Calculated properties

Calculations on (1-ethyl-1,4-cyclohexadiene)(ethylbenzene)ruthenium adsorbed on α-cristobalite SiO2(101) with 4.9 single silanols per nm² (1.63 nm² cell) with transition-state theory on ωB97M-V//r2SCAN+rVV10 (remark: not checked against measurements) yield an activation energy for molecular desorption from the Arrhenius equation at 250 °C of 0.95 eV, a log10 of the rate constant for non-dissociative desorption in s⁻¹ at 150 °C of 7.3, a log10 of the rate constant for non-dissociative desorption in s⁻¹ at 250 °C of 9.5, a log10 of the rate constant for non-dissociative desorption in s⁻¹ at 350 °C of 11.0 and a log10 of the rate constant for non-dissociative desorption in s⁻¹ at 450 °C of 12.0. With transition-state theory on r2SCAN+rVV10, we obtain for MoOCl4 adsorbed on TiN(111):NH (one NH in each N site of the next layer to grow) (A = 0.93 nm², P = 10 Pa) (remark: not checked against measurements; crowded by its periodic images; the adsorbed molecule is an ion) a log10(equilibrium coverage) of the molecularly adsorbed species at 250 °C, as a fraction of sites and with reactions neglected of 0.0. Calculations on the reaction O-H* + Hf(OiPr)4 → O-Hf(OiPr)3* + iPrOH (Hf(OiPr)4 = tetraisopropoxohafnium) at a full inhibitor layer of bis(dimethylamino)dimethylsilane (bound by SiMe2(NMe2)2 + H* → SiC4H12N* + C2H7N; 1.7 per nm²), less one molecule per cell, on amorphous HfO2 surface with an OH density of 6.7 nm⁻² (A = 1.19 nm², P = 10 Pa) with transition-state theory on optB88-vdW//r2SCAN+rVV10 (remark: not checked against measurements; crowded by its periodic images; one patch of a glass that a learned potential made; with estimated vibrations) yield a log10(r_net / s⁻¹) per site at 150 °C, competing reactions neglected of 4.1, a log10(r_net / s⁻¹) per site at 250 °C, competing reactions neglected of 4.1 and a log10(r_net / s⁻¹) per site at 350 °C, competing reactions neglected of 4.0. With r2SCAN+rVV10, we obtain for the reaction C2F3O* + H2O → C2HF3O + OH* at a full inhibitor layer of CF3COOH (bound by CF3COOH → C2OF3* + O* + ½ H2; 3.4 per nm²) on bare W(110) (1.48 nm² cell) a lower bound on the imaginary frequency of the transition state of 1130 1/cm and a ZPE(TS) − ZPE(separated reactants) of -0.01 eV. Calculations on the reaction Ru(EtCp)2 → C14H17Ru* + H* (by C-H scission; Ru(EtCp)2 = bis(ethylcyclopentadienyl)ruthenium) at a full inhibitor layer of pinacolborane (bound by HBpin → BC6H12O2* + ½ H2; 2.5 per nm²) on clean Ru(0001) surface (A = 1.57 nm², P = 10 Pa) with transition-state theory on rev-vdW-DF2//r2SCAN+rVV10 (remark: not checked against measurements; assumes that the H is carried off; with estimated vibrations) yield a log10(r_net / s⁻¹) per site at 150 °C, competing reactions neglected of -16.1, a log10(r_net / s⁻¹) per site at 250 °C, competing reactions neglected of -13.3 and a log10(r_net / s⁻¹) per site at 350 °C, competing reactions neglected of -11.4. With transition-state theory on rev-vdW-DF2//r2SCAN+rVV10, we obtain for the reaction [C4H11O3Si]H* + Hf(NMe2)4 → [C4H11O3Si]Hf(NMe2)3* + HNMe2 (Hf(NMe2)4 = tetrakis(dimethylamido)hafnium) at a full inhibitor layer of butyltrihydroxysilane (bound by Si(nBu)(OH)3 → SiC4H11O3* + ½ H2; 5.4 per nm²) on clean Cu(111) surface (A = 1.48 nm², P = 10 Pa) (remark: not checked against measurements; from a constrained structure, not a true saddle; the final products' energy is unknown; the reference layer relaxed to a lower form; with estimated vibrations) a log10(r_net / s⁻¹) per site at 150 °C, competing reactions neglected of -58.9, a log10(r_net / s⁻¹) per site at 250 °C, competing reactions neglected of -48.7 and a log10(r_net / s⁻¹) per site at 350 °C, competing reactions neglected of -41.7.